First-principles data

PdSn$_{3}$ in contact with Ga$_{2}$AsSb(001); r2SCAN meta-GGA; interface energy: 0.45 J m-2
Ir2Si on diamond(001); r2SCAN meta-GGA; interface energy: 3.72 J m-2
interface between iron(110) and gallium phosphate (01$\bar{1}$2) (berlinite type); r2SCAN+rVV10 (remark: this method failed a lab check: a work of adhesion's change between two substrates); ideal work of separation (W$_{sep}$): 1.78 J m-2; work of adhesion (lesser of the work of separation and twice the metal surface energy): 1.78 J m-2; equilibrium contact angle: 112 deg
copper zinc silicon sulfide (010)/cubic germanium telluride (111) junction; r2SCAN+rVV10 with HSE06 band edges; VBO (Cu$_{2}$ZnSiS$_{4}$ relative to GeTe): -1.31 eV; CBO (Cu$_{2}$ZnSiS$_{4}$ relative to GeTe): 1.11 eV